First-principles data

formula, space group, system, theory, ionization energy [eV]
monoclinic zirconium triselenide, #11, "2D form, 1L", LDA, 5.4
wurtzite indium(III) nitride, -, "(10-10) face, 12.3 Å thick film", GGA-PBE, 5.1